Calculated properties

At the PET-OMat-S (machine-learned potential) level, Cu4Cd2S5Se in P3m1 shows a Hill-averaged shear modulus GH of 14.27 GPa, a polycrystalline Young's modulus (Hill) of 39.94 GPa, a C11 of 88.12 GPa, a C12 of 58.61 GPa, a C13 of 47.99 GPa and a C33 of 113.1 GPa.
At the SevenNet-0 (machine-learned potential) level, Co2SiGe in P21 shows a Hill-averaged shear modulus GH of 66.55 GPa, a polycrystalline Young's modulus (Hill) of 177.2 GPa, a polycrystalline Poisson's ratio ν (Hill average) of 0.332, a polycrystalline longitudinal sound velocity of 5.827 km s⁻¹, a speed of sound (shear waves, polycrystal) of 2.924 km s⁻¹ and a θD from the mean sound velocity of 430.6 K.
According to SevenNet-l3i5 (machine-learned potential), TiLa2SrO6 in R-3 has a Hill-averaged shear modulus GH of 44.95 GPa, a polycrystalline Young's modulus (Hill) of 114.9 GPa, a C11 of 186.5 GPa, a C12 of 72.47 GPa, a C13 of 31.22 GPa and a C33 of 148.0 GPa.
At the EAM (force field) level, Co2NiTa in P4/mmm shows a Hill-averaged shear modulus GH of 83.13 GPa, a polycrystalline Young's modulus (Hill) of 221.6 GPa, a C11 of 287.3 GPa, a C12 of 183.1 GPa, a C13 of 187.9 GPa and a C33 of 292.1 GPa.
According to EAM (force field), AlCu3Ag4 in I4/mmm has a Hill-averaged shear modulus GH of 37.57 GPa, a polycrystalline Young's modulus (Hill) of 101.9 GPa, a C11 of 150.4 GPa, a C12 of 101.6 GPa, a C13 of 105.6 GPa and a C33 of 138.3 GPa.
According to DFT (r2SCAN), PbAlFe14 in Cmmm (lattice fixed to that of Fe14AlGe) (remark: doubtful) has a Hill-averaged shear modulus GH of 55.48 GPa, a polycrystalline Young's modulus (Hill) of 151.8 GPa, a polycrystalline Poisson's ratio ν (Hill average) of 0.368, a polycrystalline longitudinal sound velocity of 5.490 km s⁻¹, a speed of sound (shear waves, polycrystal) of 2.508 km s⁻¹ and a θD from the mean sound velocity of 368.1 K.
At the DFT (PBEsol) level, ZnHg2STe2 in I-4m2 shows a Hill-averaged shear modulus GH of 16.68 GPa, a polycrystalline Young's modulus (Hill) of 44.98 GPa, a C11 of 78.00 GPa, a C12 of 28.45 GPa, a C13 of 42.42 GPa and a C33 of 63.36 GPa.
According to DFT-LDA, MnCaCl6 in R-3 has a Hill-averaged shear modulus GH of 16.81 GPa, a polycrystalline Young's modulus (Hill) of 44.53 GPa, a C11 of 66.15 GPa, a C12 of 27.34 GPa, a C13 of 31.64 GPa and a C33 of 67.08 GPa.
According to PET-MAD-S 1.6 (machine-learned potential), GaIn3NSb3 in Pm has a Hill-averaged shear modulus GH of 23.03 GPa, a polycrystalline Young's modulus (Hill) of 60.30 GPa, a polycrystalline Poisson's ratio ν (Hill average) of 0.309, a polycrystalline longitudinal sound velocity of 3.729 km s⁻¹, a speed of sound (shear waves, polycrystal) of 1.960 km s⁻¹ and a θD from the mean sound velocity of 216.3 K.
At the MACE-MPA-0 (machine-learned potential) level, PdFe5Mn2 in P4mm shows a Hill-averaged shear modulus GH of 54.43 GPa, a polycrystalline Young's modulus (Hill) of 141.9 GPa, a C11 of 167.9 GPa, a C12 of 82.84 GPa, a C13 of 112.5 GPa and a C33 of 135.6 GPa.
At the rigid-ion Morse (force field) level, MgAl2GeO6 in R3 shows a Hill-averaged shear modulus GH of 110.1 GPa, a polycrystalline Young's modulus (Hill) of 284.7 GPa, a C11 of 413.6 GPa, a C12 of 169.3 GPa, a C13 of 120.7 GPa and a C33 of 415.6 GPa.
According to PET-OMat-S (machine-learned potential), RuV in Imma has a Hill-averaged shear modulus GH of 100.3 GPa, a polycrystalline Young's modulus (Hill) of 263.2 GPa, a total energy with respect to the CsCl structure type of 7.46 meV/atom, a polycrystalline Poisson's ratio ν (Hill average) of 0.313, a polycrystalline longitudinal sound velocity of 6.285 km s⁻¹ and a speed of sound (shear waves, polycrystal) of 3.282 km s⁻¹.